- α-cristobalite SiO$_{2}$(101) surface with 4.9 single silanol groups/nm², reaction O-H* + Si(OEt)4 + H2O → O-Si(OEt)3* + EtOH + H2O (first ligand exchange), in-plane supercell area of 1.63 nm²: HSE06-D3(BJ)//r2SCAN+rVV10 with a ωB97M-V cluster correction (remark: r2SCAN+rVV10 missed its lab check on barriers; a higher saddle may lie on the way) intrinsic activation energy (adsorbed state to transition state) 1.41 eV, E$_{TS}$ relative to the separated reactants -0.65 eV, reverse barrier height measured from the adsorbed product state 1.35 eV